Calculated properties

Q: What does PBE give for rhombohedral Ga<sub>3</sub>AlO<sub>6</sub> (space group #146) (+3% (0001) biaxial strain, out-of-plane dimension fixed)?
A: The harmonic mean of the directional hole effective masses is 1.748 m₀, the E(ε) − E(0) is 26.21 meV per atom and the mean biaxial stress (tension positive) is 13.86 GPa.

Q: What does PBE give for tetragonal mercury indium selenide (space group #82)?
A: The harmonic mean of the directional hole effective masses is 0.217 m₀.

Q: What does PBE give for orthorhombic TiGe<sub>2</sub>O<sub>6</sub> (space group #21) (remark: doubtful)?
A: The harmonic mean of the directional hole effective masses is 3.572 m₀.

Q: What does LDA give for monoclinic Ca<sub>2</sub>CdZnO<sub>4</sub> (space group #6)?
A: The harmonic mean of the directional hole effective masses is 1.322 m₀.

Task: estimate the PBEsol result for monoclinic Sc<sub>3</sub>Ga<sub>2</sub>AlN<sub>6</sub> (space group #12).
Answer: harmonic mean of the directional hole effective masses 0.543 m₀

Q: What does AM05 give for RbLi2CuO2 (space group I4mm) (remark: doubtful)?
A: The harmonic mean of the directional hole effective masses is 2.304 m₀.

Q: What does GLLB-SC give for KPbCO3F (space group P-6m2)?
A: The harmonic mean of the directional hole effective masses is 0.800 m₀.

Q: What does rVV10 give for hexagonal PbBeS<sub>2</sub> (space group #187)?
A: The harmonic mean of the directional hole effective masses is 1.488 m₀.

Q: What does GFN1-xTB (tight binding) give for monoclinic HfTi<sub>3</sub>O<sub>8</sub> (space group #10) ((001) in-plane biaxial strain of -1.5%)?
A: The harmonic mean of the directional hole effective masses is 0.831 m₀, the E(ε) − E(0) is 3.213 meV per atom and the mean biaxial stress (tension positive) is -3.472 GPa.

Q: What does rVV10 give for hexagonal boron nitride (space group #194) (remark: doubtful)?
A: The harmonic mean of the directional hole effective masses is 1.176 m₀.

Task: estimate the LDA result for monoclinic Sn<sub>2</sub>GeSi<sub>3</sub>N<sub>8</sub> (space group #6) (-3% (010) biaxial strain, out-of-plane dimension fixed) (remark: doubtful).
Answer: harmonic mean of the directional hole effective masses 2.599 m₀

Q: What does PBE give for monoclinic Tl<sub>3</sub>AsSe<sub>2</sub>S (space group #8) (+0.8% uniaxial deformation along [001])?
A: The harmonic mean of the directional hole effective masses is 0.464 m₀, the E(ε) − E(0) is 0.099 meV per atom and the stress along the uniaxial loading direction (positive for tension) is 0.130 GPa.

Q: What does WC give for cubic Sc<sub>3</sub>InN<sub>4</sub> (space group #221) ((001) in-plane biaxial strain of -0.8%)?
A: The harmonic mean of the directional hole effective masses is 0.530 m₀, the E(ε) − E(0) is 2.060 meV per atom and the mean biaxial stress (tension positive) is -3.505 GPa.

Q: What does PBE give for Li2SbNbO6 (space group R3) (remark: doubtful)?
A: The harmonic mean of the directional hole effective masses is 2.385 m₀.

Q: What does GLLB-SC give for orthorhombic GeSi<sub>5</sub> (space group #51) (uniaxial ε_[010] = -2.4%, ε<sub>⊥</sub> = 0)?
A: The harmonic mean of the directional hole effective masses is 0.221 m₀.

Q: What does PBEsol give for CsLuC2O6 (space group C2/c) (at 5 GPa) (remark: doubtful)?
A: The harmonic mean of the directional hole effective masses is 2.833 m₀.